With DFT (PBEsol), we obtain for Sr3Al3Si2NbO14 (space group P321) a ΔHf of -3.11 eV per atom.
Calculations on C13H10N4O5 (space group C2) (+3% biaxial strain in the (010) plane, other dimensions held) with r2SCAN+D3(BJ) yield a calculated band gap Eg of 2.11 eV.
With DFT-LDA, we obtain for C₂H₂N₆O₄ (space group P2₁/c) (at p = 6 GPa) a calculated direct gap Eg,dir of 2.741 eV.
With DFT (r2SCAN), we obtain for Sr₂NiO₄ (space group I4/mmm) (spin polarization neglected) a D(E) averaged from about 0.4 eV below to about 0.4 eV above EF of 0.959 states/eV per atom.
Calculations on C14 ZrMn₂ (spin-polarized, FM) with DFT (PBEsol) yield an atomic volume of 13.8 Å^3/atom.
Calculations on Nb2Co2Al (space group Immm) with DFT (PBEsol) yield a calculated band gap Eg of 0.00 eV.
Calculations on La3Fe2N6 (space group I4/mmm) (on the lattice of La3V2N6) with DFT (r2SCAN) yield a nearest-neighbor distance averaged over all atoms of 2.081 Å and a mean distance between the iron site and the 5 closest atoms of 1.944 Å.
With DFT (PBEsol), we obtain for NaLu₂NbO₆ (space group P2₁/c) an electron effective mass m* of 1.50 m₀.
With HSE12+SOC, we obtain for Hf₂Co (space group I4/mcm) (lattice parameters set to Ta₂Co values) a calculated band gap Eg of 0.00 eV. Experiment gives unstrained Hf2Co (E9_3, Fd-3m) a band gap of 0 eV (a metal, no gap).
Calculations on Ta3Nb7 (space group C2/m) (+1% biaxial strain in the (010) plane, other dimensions held) with PET-MAD-S 1.6 (machine-learned potential) yield a strain energy of 2.740 meV per atom and a mean in-plane stress σ∥ (positive = tensile) of 2.370 GPa.
With SevenNet-0 (machine-learned potential), we obtain for Hf₂Co₃Ge (space group P6₃/mmc) a lowest q = 0 optical phonon frequency ν_opt (minus sign if imaginary) of 58.31 cm⁻¹.
Calculations on Ta₂NbVC₃ (space group Cm) with DFT-LDA (remark: doubtful: it includes the strain energy of another functional's geometry) yield a ΔHf of -0.65 eV per atom.
Calculations on Li3NbS3Se (space group R3m) with DFT-LDA yield a calculated band gap Eg of 2.51 eV.
Calculations on MoRu₆ (space group C2/m) with DFT (r2SCAN) yield a distance from molybdenum to the closest atom in its first coordination shell of 2.705 Å and a longest Mo–X distance (X = first-shell neighbor) of 2.710 Å.
With SevenNet-l3i5 (machine-learned potential), we obtain for In₂FeCo₉N₃ (space group P3̄m1) a ΔHf of -0.04 eV per atom.
With vdW-DF-cx, we obtain for LuAu₂ (space group P6/mmm) a D(E) averaged from about 0.2 eV below to about 0.2 eV above EF of 0.606 states/eV per atom and a ⟨vF⟩ of 6.128 10⁵ m/s.
Calculations on Sr₂RhZn (space group P2₁/m) with DFT (r2SCAN) yield an atomic volume of 28.3 Å^3/atom.
With mBJ, we obtain for zinc-blende beryllium sulphide (space group F4̄3m) an electron effective mass m* of 0.40 m₀.
With GW (G0W0 from HSE06), we obtain for BaAuAlF₆ (space group P312) (at p = 1.5 GPa) a calculated direct gap Eg,dir of 5.495 eV.
With PET-OMat-S (machine-learned potential), we obtain for LiSmPd₂P₂ (space group P3̄m1) a ΔHf of -0.98 eV per atom.
Calculations on PdB (space group I4₁/amd) with PBEsol+DMFT yield a maximum long-time d-shell magnetic moment in the paramagnetic phase of 0.000 μ_B, a largest instantaneous d-shell magnetic moment of 0.850 μ_B and a quasiparticle mass enhancement of 1.033.
With DFT (r2SCAN), we obtain for HfZr₂Co₉ (space group R3̄m) ((0001) biaxial strain, ε = -1%) a D(E) averaged from about 0.4 eV below to about 0.4 eV above EF of 1.359 states/eV per atom, a strain energy of 3.415 meV per atom and a mean in-plane stress σ∥ (positive = tensile) of -4.599 GPa.
Calculations on EuZnSbF (space group P4/nmm) with hybrid DFT (HSE06) yield a net spin moment of 1.75 μ_B/atom.
Calculations on Heusler Co₂FeSi (shear strain of +5.4% between the [001] and [110] directions) with WC (remark: doubtful: the average over energy may be far from the value at the Fermi level itself, and can even change the other way) yield a D(E) averaged from about 0.2 eV below to about 0.2 eV above EF of 1.178 states/eV per atom.
Calculations on CsGeBiI₆ (space group P312) with HISS yield a calculated direct gap Eg,dir of 3.453 eV, a Hill shear modulus of 3.57 GPa, a modulus of elasticity (Hill average) of 9.49 GPa, an elastic modulus C11 of 17.69 GPa, an elastic modulus C12 of 8.78 GPa and an elastic modulus C13 of 6.96 GPa.
With PET-MAD-S 1.6 (machine-learned potential), we obtain for HfZr3Si2C6 (space group P3m1) a B0 of 158 GPa.
With SevenNet-0 (machine-learned potential), we obtain for In₄NAs₃ (space group Pmm2) ((001) biaxial strain, ε = +1.5%) an atomic volume of 26.2 Å^3/atom.
Calculations on FeRh2Al (space group P4/mmm) (on the lattice of FeRh2In) with r2SCAN+rVV10 yield a D(E) averaged from about 0.2 eV below to about 0.2 eV above EF of 0.518 states/eV per atom, a ⟨vF⟩ of 3.636 10⁵ m/s, an electron spin polarization in an energy window around EF of -38.40 % and a maximum atom-resolved spin moment of 3.487 μ_B.
With hybrid DFT (HSE06), we obtain for TiSi2-type RuAl₂ an atomic volume of 13.6 Å^3/atom.
Calculations on Mg₇S₂Te₅ (space group R3m) with DFT (PBEsol) yield a mh* (harmonic average over directions) of 0.524 m₀.
Calculations on ordered GaSb₀.₅As₀.₅ (space group Cm) (Cm atomic arrangement with 54% mixed pairs) with DFT (r2SCAN) yield a ΔHf of -0.30 eV per atom.
Calculations on YMn₃Ga₉ (space group C2/m) (under uniaxial strain of +3% in the [001] direction, other dimensions fixed) with DFT (PBEsol) (remark: doubtful) yield a strain energy of 7.027 meV per atom.